Simulation summary

BeSnAsP (Cc, no. 9) | HSE06 | calculated minimum direct energy gap 1.54 eV | calculated electronic band gap E_g with SOC included 1.33 eV | theoretical density 4.65 g cm⁻³ | decomposition energy (negative if stable) 10 meV atom⁻¹
TlAuTe2 (thallium gold telluride) (Cmcm, no. 63) | HSE06 | calculated minimum direct energy gap 1.04 eV | calculated electronic band gap E_g with SOC included 0.49 eV | theoretical density 6.91 g cm⁻³ | decomposition energy (negative if stable) 30 meV atom⁻¹
Sc7RhO12 (scandium rhodium oxide) (C2/c, no. 15) | HSE06 | calculated minimum direct energy gap 3.53 eV | theoretical density 4.33 g cm⁻³ | decomposition energy (negative if stable) 9 meV atom⁻¹
Rb2SeS4 (C2) | HSE06+D3 | calculated minimum direct energy gap 2.42 eV | calculated electronic band gap E_g with SOC included 2.40 eV | theoretical density 2.93 g cm⁻³ | decomposition energy (negative if stable) 84 meV atom⁻¹